Computed values

According to PBE+D3(BJ), Bi2OS2 (space group P4/nmm) has a bulk modulus of 70 GPa.
At the TPSS level, AIS (AgInS2) (space group Pmn2_1) shows a density of states within about 0.4 eV of the Fermi level of 0.067 states/eV per atom.
At the PET-OMat-S (machine-learned potential) level, Gd2GeSi (space group Amm2) (-0.8% (001) biaxial strain) shows an energy relative to the unstrained cell of 1.578 meV/atom and a mean in-plane stress, positive in tension of -1.366 GPa.
At the LDA level, InGa3Se4 (indium gallium selenide) (space group P3m1) shows a hole mass (harmonic mean over directions) of 0.133 m_e.